DFT results

formula & symmetry & case & method & remark & result \\
\hline
fluorite CeO$_2$ & - & Vac$_{O}$–Sc$_{Ce}$ center, charge +1, atom: Sc with 7 O at 2.12 to 2.27 Å, part of the defect & r²SCAN ΔSCF & such values missed their lab check, which had only other elements & Sc 2p core-level binding energy shift relative to substitutional Sc on the Ce site in charge state -1 -0.25 eV; Sc 2p BE shift due to initial-state effects, relative to the Sc-on-Ce defect at q = -1 -0.39 eV; final-state component of the Sc 2p CLS (vs. Sc_Ce with q = -1) 0.14 eV \\
cubic Sc2O3 & Ia-3 & Zr on Sc's site next to a vacancy of O, charge -1, on the Sc site with 6 O at 2.08 to 2.16 Å, atom: Sc with 5 O at 2.05 to 2.27 Å, 2.1 Å from the defect & HSE06 ΔSCF on r²SCAN geometries & such values missed their lab check, which had only other elements & Sc 2p binding energy shift with respect to the corresponding site in the pristine bulk -2.61 eV; Sc 2p BE shift referenced to the mean over Sc sites in the pristine host -2.64 eV \\